At the r2SCAN level, YOF [Pbca] shows a mean Bader basin volume (Y) of 12.1 Å³, a mean Bader basin volume (O) of 14.6 Å³ and a mean Bader basin volume (F) of 12.6 Å³.
According to r2SCAN, Y₃Sc₇Ir₄ [C2/m] has a mean Bader basin volume (Y) of 18.1 Å³, a mean Bader basin volume (Sc) of 14.5 Å³ and a mean Bader basin volume (Ir) of 38.8 Å³.
At the r2SCAN level, Zr₃Te [P4/mmm] shows a mean Bader basin volume (Zr) of 20.4 Å³ and a mean Bader basin volume (Te) of 28.9 Å³.
According to r2SCAN, K6MgO4 [P63mc] has a mean Bader basin volume (K) of 19.5 Å³, a mean Bader basin volume (Mg) of 5.2 Å³ and a mean Bader basin volume (O) of 19.9 Å³.